First-principles data

orthorhombic Ti5Sn2P2 in Cmce was studied in r2SCAN meta-GGA, where its Fermi-level DOS projected onto Ti 3d orbitals (per eV per Ti atom) equals 0.54, its Fermi-level DOS projected onto Sn 5s orbitals (per eV per Sn atom) equals 0.015, its Fermi-level DOS projected onto Sn 5p orbitals (per eV per Sn atom) equals 0.14 and its Fermi-level DOS projected onto P 3p orbitals (per eV per P atom) equals 0.034.
rhombohedral Ca2NpIr3 in R-3m was studied in r2SCAN meta-GGA, where its real permittivity ε′ at 633 nm equals 8.0 and its imaginary permittivity ε″ at 633 nm equals 21.
tetragonal Ca2IrPd3Ge4 in P-4m2 was studied in r2SCAN meta-GGA, where its heat of formation equals -0.70 eV atom⁻¹.
Within r2SCAN meta-GGA, tetragonal YIr2Al2 in P4/nmm is found to have a Fermi-level DOS projected onto Y 4d orbitals (per eV per Y atom) of 0.51, a Fermi-level DOS projected onto Ir 5d orbitals (per eV per Ir atom) of 0.30 and a Fermi-level DOS projected onto Al 3p orbitals (per eV per Al atom) of 0.33.